Computed values

compound  symmetry  system  method  remark  result
A15 Cr3Pt  -  +2.25% biaxial strain in the (111) plane, other dimensions held  PET-OMat-S (machine-learned potential)  -  energy difference ΔE with respect to the unstrained lattice 10.57 meV per atom; average in-plane stress (tensile positive) 5.460 GPa
SnS2  P21/c  -3% biaxial strain in the (100) plane, other dimensions held  r2SCAN+D3(BJ)  -  energy difference ΔE with respect to the unstrained lattice 7.672 meV per atom; average in-plane stress (tensile positive) -1.516 GPa
Ir2NiCuAl2  P4mm  -3.6% uniaxial strain along [110]  MACE-MPA-0 (machine-learned potential)  -  energy difference ΔE with respect to the unstrained lattice 12.88 meV per atom; σ (uniaxial, tension positive) -8.507 GPa
Sc3TiPd4  No. 139  +2% biaxial strain in the (001) plane  PET-MAD-S 1.6 (machine-learned potential)  -  energy difference ΔE with respect to the unstrained lattice 5.171 meV per atom; average in-plane stress (tensile positive) 2.414 GPa
Zn3P2O8  No. 2  -1.5% uniaxial strain along [010]  MACE-MPA-0 (machine-learned potential)  -  energy difference ΔE with respect to the unstrained lattice 0.623 meV per atom; σ (uniaxial, tension positive) -1.107 GPa
LaGa6Al  No. 123  +1% uniaxial strain along [110]  PET-OMat-S (machine-learned potential)  -  energy difference ΔE with respect to the unstrained lattice 0.184 meV per atom; σ (uniaxial, tension positive) 0.267 GPa
wurtzite CdTe  P63mc  +1.6% biaxial strain in the (10-10) plane  bond-order (force field)  -  energy difference ΔE with respect to the unstrained lattice 3.365 meV per atom; average in-plane stress (tensile positive) 0.983 GPa
NbFe2Co8  No. 12  +3.6% shear strain between [010] and [100]  PET-OMat-S (machine-learned potential)  -  energy difference ΔE with respect to the unstrained lattice 5.289 meV per atom; shearing stress (τ) 4.062 GPa
In3GaAsSb3  No. 160  +1.6% biaxial strain in the (10-10) plane  BEEF-vdW  -  energy difference ΔE with respect to the unstrained lattice 3.720 meV per atom; average in-plane stress (tensile positive) 1.114 GPa
Hf3Zr3GeSi2  No. 189  +0.5% biaxial strain in the (11-20) plane  DFT (PBEsol)  -  energy difference ΔE with respect to the unstrained lattice 0.791 meV per atom; average in-plane stress (tensile positive) 1.190 GPa
Ag5SbS4  No. 12  +2% uniaxial strain along [100]  DFT (PBEsol)  -  energy difference ΔE with respect to the unstrained lattice 1.554 meV per atom; σ (uniaxial, tension positive) 1.295 GPa
Sb4Te3  No. 166  +1.8% shear strain between [11-20] and [0001]  DFT-LDA  -  energy difference ΔE with respect to the unstrained lattice 1.410 meV per atom; shearing stress (τ) 0.841 GPa
HfZrSi4C6  No. 8  +2% biaxial strain in the (001) plane, other dimensions held  DFT (PBEsol)  doubtful: two programs disagree under PBEsol  energy difference ΔE with respect to the unstrained lattice 12.66 meV per atom
Pd5CuCd4  No. 123  +4.5% uniaxial strain along [110], other dimensions held  PET-OMAD-S (machine-learned potential)  -  energy difference ΔE with respect to the unstrained lattice 17.91 meV per atom; σ (uniaxial, tension positive) 7.683 GPa
Pb2CdSSe2  No. 107  +1.6% biaxial strain in the (001) plane  PET-MAD-S 1.6 (machine-learned potential)  -  energy difference ΔE with respect to the unstrained lattice 4.519 meV per atom; average in-plane stress (tensile positive) 1.633 GPa
Cd5Hg2Te7  No. 160  +3% biaxial strain in the (0001) plane  r2SCAN meta-GGA  -  energy difference ΔE with respect to the unstrained lattice 13.23 meV per atom; average in-plane stress (tensile positive) 2.014 GPa
Ca4PtAg  No. 15  +1.6% biaxial strain in the (001) plane  PET-OMat-S (machine-learned potential)  -  energy difference ΔE with respect to the unstrained lattice 2.508 meV per atom; average in-plane stress (tensile positive) 0.808 GPa
wurtzite CdS  P63mc  +3% shear strain between [0001] and [11-20]  MS-B86bl  -  energy difference ΔE with respect to the unstrained lattice 1.090 meV per atom; shearing stress (τ) 0.447 GPa
ZrPt2S6  No. 12  -0.5% uniaxial strain along [010]  PET-OMAD-S+D3(BJ) (machine-learned potential)  doubtful: it relaxed to a cell whose proportions differ from the given one's by over 8%  energy difference ΔE with respect to the unstrained lattice 0.212 meV per atom; σ (uniaxial, tension positive) -0.721 GPa
IrGa4Al  No. 140  -3.6% biaxial strain in the (001) plane  PET-MAD-S 1.6 (machine-learned potential)  -  energy difference ΔE with respect to the unstrained lattice 28.32 meV per atom; average in-plane stress (tensile positive) -7.938 GPa
Hf6PtAl2  No. 189  +1.6% uniaxial strain along [1-100]  SevenNet-l3i5 (machine-learned potential)  -  energy difference ΔE with respect to the unstrained lattice 1.219 meV per atom; σ (uniaxial, tension positive) 1.220 GPa
PrAgAl3  No. 107  +0.75% biaxial strain in the (100) plane  PET-OMat-S (machine-learned potential)  -  energy difference ΔE with respect to the unstrained lattice 0.968 meV per atom; average in-plane stress (tensile positive) 0.983 GPa
nevskite (bismuth monoselenide)  -  +1.5% shear strain between [11-20] and [0001]  r2SCAN+D3(BJ)  -  energy difference ΔE with respect to the unstrained lattice 0.414 meV per atom; shearing stress (τ) 0.313 GPa
Na2BePbP2  No. 156  -3% biaxial strain in the (0001) plane  r2SCAN meta-GGA  -  energy difference ΔE with respect to the unstrained lattice 18.32 meV per atom; average in-plane stress (tensile positive) -4.738 GPa
TiCo2Si6  No. 164  -1% biaxial strain in the (11-20) plane  PET-OMat-S (machine-learned potential)  -  energy difference ΔE with respect to the unstrained lattice 1.940 meV per atom; average in-plane stress (tensile positive) -2.167 GPa
HfSSe  No. 186  -0.75% uniaxial strain along [1-100]  DFT-LDA  -  energy difference ΔE with respect to the unstrained lattice 0.595 meV per atom; σ (uniaxial, tension positive) -0.989 GPa
C8O4Te2  Pnnm  +3% biaxial strain in the (001) plane, other dimensions held  r2SCAN+D3(BJ)  -  energy difference ΔE with respect to the unstrained lattice 2.080 meV per atom; average in-plane stress (tensile positive) 0.619 GPa
hexagonal GST-147  -  +3% shear strain between [0001] and [1-100]  r2SCAN+rVV10  -  energy difference ΔE with respect to the unstrained lattice 2.278 meV per atom; shearing stress (τ) 0.788 GPa
sodium iron trifluoride (NaFeF3)  No. 63  -2% uniaxial strain along [010]  SevenNet-0 (machine-learned potential)  -  energy difference ΔE with respect to the unstrained lattice 0.891 meV per atom; σ (uniaxial, tension positive) -1.159 GPa
ilmenite-type calcium stannate  -  -4.5% biaxial strain in the (0001) plane, other dimensions held  rigid-ion Morse (force field)  -  energy difference ΔE with respect to the unstrained lattice 67.31 meV per atom; average in-plane stress (tensile positive) -19.76 GPa
Sn3Ge12Si  No. 160  -1.6% biaxial strain in the (0001) plane  r2SCAN meta-GGA  doubtful  energy difference ΔE with respect to the unstrained lattice 6.228 meV per atom
MnCo2Zn3  Cmmm  +1% biaxial strain in the (001) plane  MACE-MPA-0 (machine-learned potential)  -  energy difference ΔE with respect to the unstrained lattice 0.730 meV per atom; average in-plane stress (tensile positive) 0.852 GPa